Computed values

Calculations on the reaction Hf(NMe2)4 → C8H23HfN4* + H* (by C-H scission; Hf(NMe2)4 = tetrakis(dimethylamido)hafnium) at a full inhibitor layer of 1-octanethiol (bound by OctSH → C8H17S* + ½ H2; 5.7 per nm²), less one molecule per cell, on clean Ru(0001) (1.57 nm² surface unit cell, gas-phase pressure of 10 Pa) with transition-state theory on rev-vdW-DF2//r2SCAN+rVV10 (remark: not checked against measurements; from a constrained structure, not a true saddle; the final products' energy is unknown; the reference layer relaxed to a lower form; with estimated vibrations) yield a log10(net TOF / s⁻¹) at 150 °C, without competing reactions of -39.8, a log10(net TOF / s⁻¹) at 250 °C, without competing reactions of -33.5 and a log10(net TOF / s⁻¹) at 350 °C, without competing reactions of -29.2.
With optB88-vdW//r2SCAN+rVV10, we obtain for the reaction [C5H7O2]* + HfCpCl3 → Cl* + [C5H7O2]Hf(C5H5)Cl2* (HfCpCl3 = trichloro(cyclopentadienyl)hafnium) at a full inhibitor layer of acetylacetone (enol) (bound by Hacac + OH* → C5H7O2* + H2O; 3.3 per nm²), less one molecule per cell, on a-HfO2 with an OH site density of 6.7 sites/nm² (1.19 nm² surface unit cell) (remark: not checked against measurements; a higher saddle may lie on the way; an unconfirmed saddle; one patch of a glass that a learned potential made) an apparent activation energy relative to the separated reactants of 0.37 eV and an activation energy Ea referenced to the adsorbed state of 1.05 eV.
Calculations on the reaction C2H5O* → C2H5* + O* at a full inhibitor layer of ethanol (bound by EtOH → C2H5O* + ½ H2; 5.9 per nm²) on clean Mo(110) (1.54 nm² surface unit cell) with optB88-vdW//r2SCAN+rVV10 (remark: r2SCAN+rVV10 missed its lab check on layers' densities and losses; the reference surface relaxed to a lower form; the top and products are at different molecules of the layer) yield a ΔE‡ of 0.81 eV.
Calculations on the reaction RuCp2 → Ru(C5H5)* + C5H5* (opening one of the surface's Si-Si bonds; RuCp2 = bis(cyclopentadienyl)ruthenium) on hydrogen-terminated silicon (110) surface with one H atom on each topmost Si (1.25 nm² surface unit cell) with r2SCAN+rVV10 (remark: not checked against measurements; the product isn't quite the equation's) yield a reaction energy with the products still adsorbed, referenced to the separated reactants of 0.86 eV.
With transition-state theory on ωB97M-V//r2SCAN+rVV10, we obtain for dicarbonyl(methylcyclopentadienyl)(nitrosyl)molybdenum adsorbed on a full inhibitor layer of (dimethylamino)trimethylsilane (bound by SiMe3(NMe2) + H* → SiC3H9* + C2H7N; 2.8 per nm²), less one molecule per cell, on amorphous SiO2 with 4.1 OH per nm² (1.45 nm² cell) (remark: not checked against measurements; one patch of a glass that a learned potential made; the slab has a lower form; with estimated vibrations) an Arrhenius activation energy Ea,des for desorption of the intact molecule, T = 250 °C of 0.67 eV, a log10[k_des,mol (s⁻¹)] at 150 °C of 9.9, a log10[k_des,mol (s⁻¹)] at 250 °C of 11.4 and a log10[k_des,mol (s⁻¹)] at 350 °C of 12.4.
With rev-vdW-DF2//r2SCAN+rVV10, we obtain for the reaction Ru(acac)2(CO)2 → C12H13O6Ru* + H* (by C-H scission, with the H going to the surface's N; Ru(acac)2(CO)2 = bis(acetylacetonato)dicarbonylruthenium) at a full inhibitor layer of bis(dimethylamino)dimethylsilane (bound by SiMe2(NMe2)2 → SiC4H12N* + C2H6N*; 1.1 per nm²), less one molecule per cell, on clean TiN(100) (1.78 nm² surface unit cell) (remark: not checked against measurements) an apparent activation energy relative to the separated reactants of -2.35 eV, an activation energy Ea referenced to the adsorbed state of 1.13 eV, an increase in TS energy caused by the inhibitor, relative to the uninhibited surface, each at its best site of -0.82 eV and a reaction energy with the products still adsorbed, referenced to the separated reactants of -2.55 eV.
Calculations on tetrakis(dimethylamido)hafnium adsorbed on a full inhibitor layer of butanoic acid (bound by nPrCOOH → C4H7O2* + ½ H2; 6.1 per nm²), less one molecule per cell, on bare Cu(111) (1.48 nm² cell) with r2SCAN+rVV10 (remark: not checked against measurements) yield an adsorption energy of the intact molecule, negative when bound of -0.62 eV.
Calculations on methoxo(methyl)bis(methylcyclopentadienyl)hafnium adsorbed on a full inhibitor layer of butanethiol (bound by BuSH → C4H9S* + ½ H2; 6.1 per nm²), less one molecule per cell, on clean W(110) (1.48 nm² surface unit cell, gas-phase pressure of 10 Pa) with transition-state theory on r2SCAN+rVV10 (remark: not checked against measurements; the reference layer relaxed to a lower form; with estimated vibrations) yield a log10(θ) at adsorption-desorption equilibrium for the intact molecule, 250 °C, reactions ignored of -8.8.